{"compound": "tetragonal HoRh2Si2", "space_group": "I4/mmm", "method": "r2SCAN", "E_f [eV/atom]": -1.19}
{"compound": "tetragonal Cu3NbS4", "space_group": "I-42m", "method": "r2SCAN", "E_f [eV/atom]": -0.66}
{"compound": "monoclinic TlSrPS4", "space_group": "P2_1/m", "method": "r²SCAN+rVV10", "E_f [eV/atom]": -1.09}
{"compound": "ZnAs2N4", "space_group": "Fd-3m", "method": "r2SCAN", "E_f [eV/atom]": 0.30}
{"compound": "Ruddlesden–Popper K2SrTa2O7", "method": "r2SCAN", "E_f [eV/atom]": -3.01}
{"compound": "orthorhombic K3PdAs", "space_group": "Cmcm", "method": "r²SCAN+rVV10", "E_f [eV/atom]": -0.32}
{"compound": "trigonal Ba2ZrSi2O8", "space_group": "P-3", "method": "r2SCAN", "E_f [eV/atom]": -3.30}
{"compound": "hexagonal Sc2AlO", "space_group": "P6_3/mmc", "method": "r2SCAN", "E_f [eV/atom]": -1.77}